Simulation summary

Si dangling bond (backed by two O and one Si) with added S near the interface of SiO2 on Si(110), 1.4 Å into the amorphous SiO2 from interface 1 by HSE (remark: one site in one model; the site was built around H, so may be tight; a lower structure may be missing; the passivant also bonds to other atoms; not checked against measurements) -> passivation reaction energy (negative if exothermic) exchanging atoms with orthorhombic S8 (Fermi level at mid-gap of Si) -0.88 eV, passivation reaction energy (negative if exothermic) from H2S, releasing H2, Fermi level at mid-gap of Si -0.46 eV
V_O–S complex near the a-HfO2/a-InGaZn4O7 interface, 0.6 Å into the amorphous InGaZn4O7 from interface 1 by HSE (remark: one site in one model; a nearby site is lower; a lower state of another sort isn't counted; includes a wider rearrangement of the stack; a lower structure may be missing; the passivant doesn't stay bonded at the defect; an unsure charge correction; not checked against measurements) -> ΔE_pass vs. orthorhombic S8 (exothermic < 0), EF at midgap of a-InGaZn4O7 -2.76 eV, passivation energy, H2S in and H2 out, exothermic < 0, Fermi level at amorphous InGaZn4O7 mid-gap -2.33 eV
near-interface Si dangling bond (three Si–O back bonds) in polar-face 4H-SiC/SiO2 after S addition, 4.6 Å into the amorphous SiO2 from interface 1, the Si face, (0001), of 4H-SiC against SiO2 by HSE (remark: one site in one model; the site was built around H, so may be tight; a lower structure may be missing; not checked against measurements) -> passivation reaction energy (negative if exothermic) exchanging atoms with orthorhombic S8 (Fermi level at mid-gap of 4H-SiC) -0.28 eV, passivation reaction energy (negative if exothermic) from H2S, releasing H2 (Fermi level at mid-gap of 4H-SiC) 0.15 eV
V_O–S complex near the a-HfO2/a-InGa3Zn2O8 interface, 0.7 Å into the amorphous InGa3Zn2O8 from interface 1 by r²SCAN (remark: one site in one model; a nearby site is lower; a lower state of another sort isn't counted; a lower structure may be missing; includes a wider rearrangement of the stack; an unsure charge correction; not checked against measurements) -> ΔE_pass vs. orthorhombic S8 (exothermic < 0), EF at midgap of a-InGa3Zn2O8 -3.12 eV, passivation energy, H2S in and H2 out, exothermic < 0, Fermi level at amorphous InGa3Zn2O8 mid-gap -2.84 eV